Computed values

| crystal | symmetry | functional | result |
|---|---|---|---|
| CaZn₂Cl₆ | C2/m, monoclinic | HSE06 | computed electronic band gap 5.58 eV |
| Ag₂HP₃O₉ | P1̄, triclinic | r2SCAN | average Ag Bader charge 0.76 e; average H Bader charge 0.68 e; average P Bader charge 3.86 e; average O Bader charge -1.53 e |